gas-phase electron–AlCl₂(NCO) collision process yielding the AlCl(NCO)⁺ fragment ion, a neutral Cl atom and 2 free electrons / r2SCAN-D4//ωB97X-D3(BJ) (remark: not checked against measurements) / thermochemical threshold at 0 K 12.77 eV
gaseous As(NMe2), name: (dimethylamido)arsenic / ωB97M-V//ωB97X-D3(BJ) (remark: not checked against measurements; a ground state's spin is unsure) / vertical IP 7.05 eV / adiabatic IP 6.82 eV / VEA 0.75 eV / adiabatic EA 0.85 eV
the reaction MoI4* + SiH3* → MoI3* + SiH3I* on Si-terminated hexagonal MoSi2(10-11) / harmonic transition-state theory on r2SCAN+rVV10//rev-vdW-DF2 (remark: the same calculation in rev-vdW-DF2 missed its lab check on barriers; the surface itself rearranges; close to its periodic image, so may depend on the cell's size; only an estimate, as no saddle converged; further bonds break past the saddle) / common logarithm of the rate constant of the forward reaction in s⁻¹ per site, at 200 °C and unit coverages -3.5 / common logarithm of the rate constant of the forward reaction in s⁻¹ per site, at 300 °C and unit coverages -0.6 / common logarithm of the rate constant of the forward reaction in s⁻¹ per site, at 400 °C and unit coverages 1.4 / common logarithm of the rate constant of the back reaction in s⁻¹ per site, at 300 °C and unit coverages 5.0
copper oxide (Cu₂O) (No. 224), Si_O center / DFT (r2SCAN) / unpaired-electron count n_unp at a net charge of +2 0.0 / unpaired-electron count n_unp at a net charge of +1 1 / unpaired-electron count n_unp at a net charge of 0 0.0 / unpaired-electron count n_unp at a net charge of -1 1 / unpaired-electron count n_unp at a net charge of -2 0.0 / local magnetic moment on the Si atom in charge state +1, within its PAW sphere 0.07 μB
amorphous In-Ga-Zn-O (In:Ga:Zn = 2:1:3), O atom (bonded to 2 In and 1 Ga; 3.10 Å from the defect) at an O vacancy (charge 0; the missing O was bonded to 2 In, 1 Ga and 1 Zn; nearest metals In at 1.9 Å, In at 2.2 Å, Ga at 2.4 Å, Zn at 3.0 Å and Zn at 3.4 Å) / DFT (r2SCAN) (remark: such values missed their lab check; a learned potential made the glass; includes a lasting rearrangement of the glass) / nuclear quadrupole coupling constant C_Q of ¹⁷O 4.82 MHz / ηQ 0.04
a-InGaZnO₄ (low density, 5.24 g/cc), O atom (bonded to 1 In and 2 Ga at 1.80 to 2.13 Å), defect-free, melt-quenched sample 1 / r2SCAN with semicore states (remark: such values missed their lab check; a learned potential made the glass) / nuclear quadrupole coupling constant C_Q of ¹⁷O 4.64 MHz
Rh7B3 (P63mc), r2SCAN structure / r2SCAN + Boltzmann transport with a constant relaxation time (remark: this method missed its lab check on Hall coefficients for a constant mean free path) / normal Hall coefficient at 295 K (low field along a, negative for n-type conduction) -1.17 ×10⁻¹⁰ m³/C / ordinary part of the weak-field Hall coefficient at 295 K for H//c (RH < 0 if electron-like) 3.34 ×10⁻¹⁰ m³/C / direction-averaged ordinary low-field Hall coefficient RH at 295 K (negative for electrons) 0.336 ×10⁻¹⁰ m³/C
gas-phase formation of Rh(CH₂CHCH₂)₂Cl and Al(CH₂CHCH₂)(CH₃)₂ from Rh(CH₂CHCH₂)₃ and Al(CH₃)₂Cl via ligand exchange / ωB97M-V//ωB97X-D3(BJ) (remark: not checked against measurements) / reaction enthalpy ΔHr (298 K) 115.7 kJ/mol / Gibbs free energy of the products relative to the reactants at 100 °C and 1 bar 106.2 kJ/mol / Gibbs free energy of the products relative to the reactants at 200 °C and 1 bar 103.9 kJ/mol / Gibbs free energy of the products relative to the reactants at 300 °C and 1 bar 101.5 kJ/mol / Gibbs free energy of the products relative to the reactants at 400 °C and 1 bar 99.2 kJ/mol